Calculated properties

Q: What does HSE06 ΔSCF on r²SCAN+rVV10 geometries give for an N atom (in C4H11GaN2; bonded to 2 C and Ga; accepting an H bond from O; one of 2 alike) of the adsorbed product of the step O-Ga(NMe2)2* + H → O-Ga(NMe2)(NMeCH2)* + H2 (earlier: Ga(NMe2)3 monomer binds at O-H and loses NMe2 as HNMe2) on α-cristobalite SiO2(101) with 4.9 single silanols per nm² (coverage 0.61 per nm²) (remark: its lab check passed, but had no case like this; the product may have lower forms)?
A: The N 1s binding energy (referenced to the vacuum level of the adsorbate-free surface, calibrated to one measured line) is 404.31 eV.

Task: estimate the r²SCAN ΔSCF on r²SCAN+rVV10 geometries result for an N atom (in C10H24N3W; bonded to C and W, and to Al of the surface) of reacted W(NtBu)2(NMe2)2 (split into C10H24N3W (on Al and N) and C2H6N (on Al)) on clean AlN(10-10) slab (areal coverage of 0.59 per square nanometer) (remark: its lab check passed, but had no case like this; other products may be lower).
Answer: N 1s binding energy (referenced to the vacuum level of the adsorbate-free surface, calibrated to one measured line) 402.53 eV, N 1s relative binding energy (substrate line set to zero) 1.43 eV, initial-state part of BE(N 1s) − BE(substrate N 1s) 1.86 eV and final-state contribution to the N 1s core-level shift relative to the substrate peak -0.43 eV

Task: estimate the r²SCAN ΔSCF on r²SCAN+rVV10 geometries result for an N atom (in C8H25N4Sn; bonded to 2 C and Sn, and to Hf of the surface) of reacted Sn(NMe2)4 (turned into C8H25N4Sn (with H from the slab, on Hf and N)) on amine-functionalized monoclinic HfO2(001) bearing 3.8 bridging NH2 and 3.8 bridging OH groups per square nanometer (areal coverage of 0.95 per square nanometer) (remark: its lab check passed, but had no case like this; the surface is metastable, as it has a lower form; other products may be lower).
Answer: N 1s binding energy (referenced to the vacuum level of the adsorbate-free surface, calibrated to one measured line) 402.40 eV

Task: estimate the LAK ΔSCF on r²SCAN geometries result for an N atom (bonded to 6 Ta at 2.17 to 2.29 Å; bonded to the added Ta; in the electrode's outer plane) at Ta on Al's site (2.4 Å into the amorphous Al2O3 from the electrode's outer plane) in a stack of TaN(001)–amorphous Al2O3–TaN(001) junction with O added at an areal density of 4.8 nm⁻² (remark: atoms' shifts narrowly missed their lab check; one small model of the interface; the stack has a lower, rebuilt form).
Answer: N 1s BE (vs. EF, calibrated to one measured line) 397.79 eV and EB(N 1s) − mean EB(N 1s, defect-free electrode interior) -0.31 eV

Task: estimate the HSE06 ΔSCF on r²SCAN+rVV10 geometries result for a surface N atom (bonded to H and 2 Si, and to Hf of the adsorbate; 0.7 Å below the adsorbate-free surface's top heavy atom) beside intact adsorbed Hf(NMe2)4 on non-crystalline Si3N4 with 4.3 F and 4.3 NH terminations per nm² (areal coverage of 0.86 per square nanometer) (remark: its lab check passed, but had no case like this; one small patch, and a learned potential made the glass; the surface is metastable, as it has a lower form).
Answer: N 1s binding energy (referenced to the vacuum level of the adsorbate-free surface, calibrated to one measured line) 403.16 eV and N 1s relative binding energy (substrate line set to zero) 0.25 eV

Q: What does r²SCAN ΔSCF on r²SCAN+rVV10 geometries give for an N atom (bonded to 2 H, and to 2 Cu of the surface) of intact adsorbed NH2 on pristine Cu(100) (areal coverage of 0.99 per square nanometer)?
A: The N 1s binding energy (referenced to the Fermi level, calibrated to one measured line) is 397.55 eV.

Task: estimate the r²SCAN ΔSCF on r²SCAN+rVV10 geometries result for an N atom (in C12H33N4Zr; bonded to 2 C and Zr, and to Ga of the surface) of reacted Zr(NEtMe)4 (turned into C12H33N4Zr (with H from the slab, on Ga and O)) on amorphous InGaZnO4 with 6.9 OH per nm² (coverage 0.43 per nm²) (remark: its lab check passed, but had no case like this; one small patch, and a learned potential made the glass; the surface is metastable, as it has a lower form; other products may be lower).
Answer: N 1s binding energy (referenced to the vacuum level of the adsorbate-free surface, calibrated to one measured line) 402.98 eV

Q: What does HSE06 ΔSCF on r²SCAN+rVV10 geometries give for an N atom (in C6H18HfN3; bonded to 2 C and Hf; one of 3 alike) of the adsorbed product of the step N-H* + Hf(NMe2)4 → N-Hf(NMe2)3* + HNMe2 on GaN(10-10), with one NH2 on each top Ga and one H on each top N (coverage 1.01 per nm²) (remark: its lab check passed, but had no case like this; the product may have lower forms)?
A: The N 1s binding energy (referenced to the vacuum level of the adsorbate-free surface, calibrated to one measured line) is 401.49 eV and the N 1s relative binding energy (substrate line set to zero) is 0.31 eV.

Q: What does r²SCAN ΔSCF on r²SCAN+rVV10 geometries give for an N atom (in C4H13N2Si; bonded to 2 C and Si) of the adsorbed product of the step SiH(NMe2)3 → SiH(NMe2)2* + NMe2* on unpassivated germanium (100) in the p(2×2) tilted-dimer structure (areal coverage of 0.78 per square nanometer) (remark: its lab check passed, but had no case like this; the product may have lower forms)?
A: The N 1s binding energy (referenced to the vacuum level of the adsorbate-free surface, calibrated to one measured line) is 403.99 eV.

Q: What does r²SCAN ΔSCF on r²SCAN+rVV10 geometries give for an N atom (in C6H18HfN3; bonded to 2 C and Hf; one of 2 alike) of the adsorbed product of the step Hf(NMe2)4 → Hf(NMe2)3* + NMe2* on O-covered W(110) (0.50 ML, threefold sites, 2×1) (areal coverage of 0.88 per square nanometer) (remark: its lab check passed, but had no case like this; the product may have lower forms; the hole is probably overscreened in this small cell)?
A: The N 1s binding energy (referenced to the Fermi level, calibrated to one measured line) is 398.01 eV.

Q: What does PBEsol ΔSCF on r²SCAN+rVV10 geometries give for an N atom (bonded to 2 C and Hf, and to Al of the surface; one of 2 alike) of intact adsorbed Hf(NEtMe)4 on pristine Al(111) (areal coverage of 0.69 per square nanometer) (remark: its lab check passed, but had no case like this)?
A: The N 1s binding energy (referenced to the Fermi level, calibrated to one measured line) is 398.84 eV.

Q: What does r²SCAN ΔSCF on HSE06 geometries give for an added N atom (bonded to 2 In at 2.08 to 2.11 Å and 2 Hf at 2.12 to 2.20 Å; 0.3 Å into the amorphous In2O3 from the interface) at an O vacancy with 2 N in place of 2 O beside it (charge +2; 0.6 Å into the amorphous In2O3 from the interface) in a stack of a-HfO2/a-In2O3 stack (remark: atoms' shifts narrowly missed their lab check; one small model of the interface; includes a wider rearrangement of the stack)?
A: The N 1s core level to amorphous In2O3 VBM energy separation (calibrated to one measured peak) is 394.22 eV.

Q: What does HSE06 ΔSCF on r²SCAN+rVV10 geometries give for an N atom (in a molecule with no bond to the surface; bonded to 3 H; accepting an H bond from O, donating an H bond to O) of intact adsorbed NH3 on dimerized Si(100) (2×1) fully covered by OH/H pairs, one per dimer, with the OH groups in line along one side of the row (areal coverage of 0.85 per square nanometer) (remark: the surface is metastable, as it has a lower form)?
A: The N 1s binding energy (referenced to the vacuum level of the adsorbate-free surface, calibrated to one measured line) is 404.20 eV.

Task: estimate the r²SCAN ΔSCF on r²SCAN+rVV10 geometries result for an N atom (bonded to 2 C and Si, and to Pt of the surface) of intact adsorbed SiMe3(NMe2) on pristine Pt(111) (areal coverage of 0.94 per square nanometer) (remark: its lab check passed, but had no case like this).
Answer: N 1s binding energy (referenced to the Fermi level, calibrated to one measured line) 398.86 eV

Task: estimate the PBEsol ΔSCF on HSE06 geometries result for an added N atom (bonded to 3 Si at 1.81 to 1.82 Å; 1.2 Å into the Si0.75Ge0.25 from the interface) at a Si dangling bond (backed by three Si, a centre of the Pb family) with N in place of the Si (charge 0; 1.2 Å into the Si0.75Ge0.25 from the interface) in a stack of SiO2/strained-Si0.75Ge0.25(110) (in-plane lattice constant of Si) (remark: atoms' shifts narrowly missed their lab check; one small model of the interface).
Answer: N 1s line position on the binding-energy scale (Si0.75Ge0.25 VBM at zero, calibrated to one measured line) 397.84 eV

Q: What does r²SCAN ΔSCF on r²SCAN+rVV10 geometries give for an N atom (in C16H41HfN4, which has no bond to the surface; bonded to H, 2 C and Hf) of reacted Hf(NEt2)4 (turned into C16H41HfN4 (with H from the slab, with no bond to the surface)) on Ru(0001)-(1×1)-H with H in all fcc hollows (areal coverage of 0.63 per square nanometer) (remark: its lab check passed, but had no case like this; other products may be lower; the hole is probably overscreened in this small cell)?
A: The N 1s binding energy (referenced to the Fermi level, calibrated to one measured line) is 400.80 eV.

Q: What does RPBE ΔSCF on r²SCAN+rVV10 geometries give for an N atom (in C6H18N3Ti; bonded to 2 C and Ti, and to Co of the surface) of the adsorbed product of the step Ti(NMe2)4 → Ti(NMe2)3* + NMe2* on bare Co(0001) (coverage 1.19 per nm²) (remark: its lab check passed, but had no case like this; the product may have lower forms)?
A: The N 1s binding energy (referenced to the Fermi level, calibrated to one measured line) is 398.32 eV.

Task: estimate the r²SCAN ΔSCF on r²SCAN+rVV10 geometries result for an N atom (bonded to O and Co, and to Ir of the surface) of intact adsorbed Co(CO)3(NO) on Ir(111) with one fcc-bound O atom per four top-layer Ir atoms (2×2 periodicity) (areal coverage of 0.98 per square nanometer) (remark: its lab check passed, but had no case like this; partly dissociated, with a bond stretched by over 18%; at best metastable, as a reacted form is lower).
Answer: N 1s binding energy (referenced to the Fermi level, calibrated to one measured line) 399.86 eV

Q: What does r²SCAN ΔSCF give for an N atom (bonded to 4 Ti at 1.99 to 2.19 Å; 3.6 Å from the defect's centre; in the electrode's outer plane) at interstitial O (2.5 Å into the monoclinic ZrO2(010) from the electrode's outer plane) in a stack of monoclinic ZrO2(010) slab contacted on both sides by TiN(001), with a surplus of 5.5 O atoms nm⁻² (remark: atoms' shifts narrowly missed their lab check; one small model of the interface; includes a wider rearrangement of the stack; atoms move off their sites)?
A: The N 1s BE (vs. EF, calibrated to one measured line) is 396.17 eV and the EB(N 1s) − mean EB(N 1s, defect-free electrode interior) is -1.01 eV.

Q: What does PBEsol ΔSCF on r²SCAN+rVV10 geometries give for an N atom (bonded to H and 2 C, and to Zr of the surface) of intact adsorbed HNMe2 on hydroxylated monoclinic ZrO2 (-111) facet with 4.5 μ-OH groups per nm² (areal coverage of 0.75 per square nanometer) (remark: its lab check passed, but had no case like this)?
A: The N 1s binding energy (referenced to the vacuum level of the adsorbate-free surface, calibrated to one measured line) is 404.66 eV.

Q: What does r²SCAN ΔSCF on r²SCAN+rVV10 geometries give for an N atom (in H8NSi3; bonded to 3 Si, and to Zn of the surface) of reacted trisilylamine (split into H8NSi3 (on O and Zn) and H (on Zn)) on hydroxylated wurtzite ZnO(0001) surface with 5.6 OH per nm² in bridge sites (areal coverage of 0.92 per square nanometer) (remark: its lab check passed, but had no case like this; the slab has an unscreened polarization field; the slab's own field lowers the top's lines by roughly 0.2 eV against the substrate's; other products may be lower)?
A: The N 1s binding energy (referenced to the vacuum level of the adsorbate-free surface, calibrated to one measured line) is 401.19 eV.

Task: estimate the PBEsol ΔSCF on r²SCAN+rVV10 geometries result for an N atom (bonded to 2 N, and to Ti of the surface) of intact adsorbed benzotriazole on surface-hydroxylated anatase TiO2(001) (4.7 OH_t/nm²) (areal coverage of 0.78 per square nanometer) (remark: its lab check passed, but had no case like this; the real surface's full reconstruction is left out).
Answer: N 1s binding energy (referenced to the vacuum level of the adsorbate-free surface, calibrated to one measured line) 406.44 eV

Task: estimate the PBEsol ΔSCF on r²SCAN+rVV10 geometries result for an N atom (in a molecule with no bond to the surface; bonded to 2 C) of intact adsorbed 1,2,4-triazole on hydroxylated (0001) surface of α-Al2O3 with a bridging OH density of 15.3 nm⁻² (areal coverage of 0.73 per square nanometer).
Answer: N 1s binding energy (referenced to the vacuum level of the adsorbate-free surface, calibrated to one measured line) 403.71 eV

Q: What does r²SCAN ΔSCF on r²SCAN+rVV10 geometries give for an N atom (in C6H18N3Ti; bonded to 2 C and Ti; one of 3 alike) of the adsorbed product of the step O-H* + Ti(NMe2)4 → O-Ti(NMe2)3* + HNMe2 on OH/H-terminated Si0.5Ge0.5(100) (OH on Si and H on Ge of each dimer, alternating sides along the row) (areal coverage of 0.82 per square nanometer) (remark: its lab check passed, but had no case like this; one random arrangement of the alloy; the product may have lower forms)?
A: The N 1s binding energy (referenced to the vacuum level of the adsorbate-free surface, calibrated to one measured line) is 402.35 eV.

Task: estimate the PBEsol ΔSCF on r²SCAN+rVV10 geometries result for an N atom (in C6H14N; bonded to 2 C, and to Ga of the surface) of the adsorbed product of the step SiH3(NiPr2) → SiH3* + NiPr2* on clean GaAs(110) slab (areal coverage of 0.74 per square nanometer) (remark: its lab check passed, but had no case like this; the product may have lower forms).
Answer: N 1s binding energy (referenced to the vacuum level of the adsorbate-free surface, calibrated to one measured line) 401.97 eV

Q: What does HSE06 ΔSCF give for an added N atom (bonded to 1 Ga at 1.78 Å, 2 Al at 1.83 to 1.95 Å and 1 In at 2.34 Å; 0.2 Å into the amorphous Al2O3 from the interface) at an O vacancy with 2 N in place of 2 O beside it (charge 0; 0.6 Å into the amorphous InGaZnO4 from the interface) in a stack of a-Al2O3/a-InGaZnO4 stack (remark: atoms' shifts narrowly missed their lab check; one small model of the interface; includes a wider rearrangement of the stack)?
A: The core-level N 1s binding energy (on a scale that puts the mean O 1s line of the amorphous Al2O3 at 531 eV, calibrated to one measured line of each element) is 396.58 eV.

Q: What does PBEsol ΔSCF on HSE06 geometries give for an added N atom (bonded to 1 O at 1.54 Å, 1 Al at 1.89 Å, 1 Ga at 2.04 Å and 1 In at 2.25 Å; 0.1 Å into the amorphous In3GaZn2O8 from the interface) at an O vacancy with added N (charge +1; 0.1 Å into the amorphous In3GaZn2O8 from the interface) in a stack of a-Al2O3/a-In3GaZn2O8 stack (remark: atoms' shifts narrowly missed their lab check; one small model of the interface; a final state kept from drawing electrons into an empty level)?
A: The N 1s core level to amorphous In3GaZn2O8 VBM energy separation (calibrated to one measured peak) is 398.06 eV.

Task: estimate the r²SCAN ΔSCF on r²SCAN+rVV10 geometries result for an N atom (bonded to 2 C and Hf) of intact adsorbed Hf(NMe2)4 on unterminated 4H-SiC(11-20) surface (areal coverage of 0.93 per square nanometer) (remark: its lab check passed, but had no case like this; partly dissociated, with a bond stretched by over 18%).
Answer: N 1s binding energy (referenced to the vacuum level of the adsorbate-free surface, calibrated to one measured line) 404.42 eV

Task: estimate the LAK ΔSCF on r²SCAN geometries result for an N atom (bonded to 5 Ti at 2.04 to 2.09 Å; 2.7 Å from the defect's centre; 2.2 Å into the electrode from the electrode's outer plane) at Si on Ti's site (0.5 Å outside the electrode's outer plane) in a stack of monoclinic HfO2(010) between TiN(001) electrodes (remark: atoms' shifts narrowly missed their lab check; one small model of the interface; the stack has a lower, rebuilt form).
Answer: N 1s BE (vs. EF, calibrated to one measured line) 396.50 eV and EB(N 1s) − mean EB(N 1s, defect-free electrode interior) -0.47 eV

Task: estimate the HSE06 ΔSCF on r²SCAN+rVV10 geometries result for an N atom (in C6H18N3Ti; bonded to 2 C and Ti, and to In of the surface) of the adsorbed product of the step Ti(NMe2)4 → Ti(NMe2)3* + NMe2* on bare InP(110) (coverage 0.68 per nm²) (remark: its lab check passed, but had no case like this; the product may have lower forms).
Answer: N 1s binding energy (referenced to the vacuum level of the adsorbate-free surface, calibrated to one measured line) 403.51 eV

Q: What does PBEsol ΔSCF on r²SCAN+rVV10 geometries give for a surface N atom (bonded to 3 Ti, and to Al of the adsorbate; level with the adsorbate-free surface's top heavy atom) beside intact adsorbed AlMe2Cl on TiN(111), with a full layer of NH in the places of the next N (coverage 1.08 per nm²) (remark: its lab check passed, but had no case like this; an idealized termination; a bond of the surface opens)?
A: The N 1s binding energy (referenced to the Fermi level, calibrated to one measured line) is 396.08 eV and the N 1s relative binding energy (substrate line set to zero) is -1.35 eV.

Task: estimate the RPBE ΔSCF on r²SCAN+rVV10 geometries result for an N atom (bonded to 2 C and Hf) of intact adsorbed HfCp(NMe2)3 on pristine (010) facet of Pnma NiSi (smallest lattice constant b) (areal coverage of 0.44 per square nanometer) (remark: its lab check passed, but had no case like this; the thin slab distorts; the surface is metastable, as it has a lower form).
Answer: N 1s binding energy (referenced to the Fermi level, calibrated to one measured line) 398.16 eV